crystal  system  method  remark  result
bare (100) face of Si with tilted dimers in p(2×2) periodicity  one impact of a neutral 50 eV Ar atom, incident at 30° from the normal, on a line that passes 0.69 Å from Si at the top and 1.27 Å from Si 1.4 Å below the top, slab at 0 K  RPBE on r²SCAN geometries  not checked against measurements; not converged with the k-mesh; one trajectory, not a mean  lasting energy change (of the relaxed slab and whatever left it, at rest, over the untouched slab and the free projectile) 7.89 eV
(101) surface of α-cristobalite SiO2 with 4.9 Q³ silanols per nm²  reaction O-H* + Si2Cl6 + H2O → O-Si(SiCl3)Cl2* + HCl + H2O (first ligand exchange; SiCl3 = trichlorosilyl), 1.63 nm² supercell  HSE06-D3(BJ)//r²SCAN+rVV10 with a ωB97M-V cluster correction  r2SCAN+rVV10 missed its lab check on barriers  activation barrier (from the adsorbed state) 0.54 eV; transition-state energy (relative to the separated reactants) -0.89 eV; reverse barrier (from the adsorbed products) 0.69 eV; overall barrier (largest rise from any state to a later one, desorption included) 0.87 eV
the transition state in the aqueous oxidation of the Ge-Ge bond of GeH2(GeH3)-GeH3 (a cluster model of germanium) by peracetic acid  3 further explicit waters, etchant at 1 mol/L, one-step oxidation; at this point: 2 Ge-O bonds form, Ge-Ge breaks, O-O breaks and H transfer  B3LYP-D4/C-PCM  -  Ge-Ge distance (bond to the leaving group) 2.575 Å; magnitude of the imaginary frequency 517 cm-1; Ge-O distance (forming bond) 2.397 Å; angle between the forming bond and the bond to the leaving group 59 degrees
O dangling bond (backed by one Si) with added H near the interface of amorphous SiO2 on monolayer MoS2  2.4 Å deep in a-SiO2, measured from interface 2  r²SCAN+rVV10  one site in one model; a lower structure may be missing; the same calculation in HSE06 missed its lab check  binding energy (positive if bound) relative to interstitial H 5.1 Å into the amorphous SiO2 (Fermi level at the VBM of monolayer MoS2) 3.20 eV; binding energy (positive if bound) relative to interstitial H 5.1 Å into the amorphous SiO2 (Fermi level at mid-gap of monolayer MoS2) 3.43 eV; binding energy (positive if bound) relative to interstitial H 5.1 Å into the amorphous SiO2 (Fermi level at the CBM of monolayer MoS2) 3.16 eV